Computed values

We ran ωB97M-V//ωB97X-D3(BJ) on the reaction HCOCl⁺(g) → HCO⁺(g) + Cl(g) (remark: not checked against measurements) and found that its dissociation energy at 0 K is 0.42 eV. When the gas-phase dissociation GeS2⁻ → GeS⁻ + S is calculated with ωB97M-V//ωB97X-D3(BJ) (remark: not checked against measurements), the dissociation energy at 0 K is 4.01 eV. When the gas-phase dissociation Al(OiPr)3⁺ → Al(OiPr)2⁺ (rearranged) + OiPr is calculated with ωB97M-V//ωB97X-D3(BJ) (remark: not checked against measurements), the dissociation energy at 0 K is 2.30 eV. We ran ωB97M-V//ωB97X-D3(BJ) on the gas-phase dissociation Ga(C5Me5)Me2⁺ (rearranged) → GaMe2⁺ + C5Me5 (remark: not checked against measurements) and found that its dissociation energy at 0 K is 1.80 eV.